First-principles data

Calculations on CaGeSe2 in Pm with PBEsol yield a ΔHf of -1.13 eV/atom.
Calculations on Ru3ZrB in Pm-3m with HSE06 yield a ΔHf of -0.64 eV/atom.
Calculations on GaIn2Se3 in C2/m with vdW-DF2 yield a ΔHf of -0.51 eV/atom.
Calculations on TiTe3 in Cmcm with rev-vdW-DF2 (remark: doubtful: it includes the strain energy of another functional's geometry) yield a ΔHf of -0.50 eV/atom.
Calculations on CdNa2S2 in P3m1 with SOGGA yield a ΔHf of -0.83 eV/atom.
With r²SCAN, we obtain for AuK2I in Fm-3m a ΔHf of -1.01 eV/atom.
Calculations on AuK3Se2 in R-3c with PET-OMAD-S (machine-learned potential) yield a ΔHf of -0.93 eV/atom.
With HSE06, we obtain for HgRh2Nb in I4/mmm a ΔHf of -0.43 eV/atom.
Calculations on Zn4BeSe5 in I-4m2 with PBEsol yield a ΔHf of -0.68 eV/atom.
Calculations on AgAuLaGe2 in I-4m2 with MACE-MPA-0 (machine-learned potential) yield a ΔHf of -0.55 eV/atom.
With PBEsol, we obtain for V2CoC in R3m a ΔHf of -0.30 eV/atom.
Calculations on Co2TiP2 in P-3m1 with MACE-MPA-0 (machine-learned potential) yield a ΔHf of -0.79 eV/atom.
With r2SCAN+SOC, we obtain for Al3GaP3As in Pm a ΔHf of -0.65 eV/atom.
Calculations on Zn2SiGeSb4 in I-4 with MS-PBEl yield a ΔHf of 0.04 eV/atom.
With r²SCAN, we obtain for Ti2TaNbGe4As4 in I4mm a ΔHf of -0.54 eV/atom.
Calculations on BaMgGaSn2 in I-4m2 with r²SCAN yield a ΔHf of -0.46 eV/atom.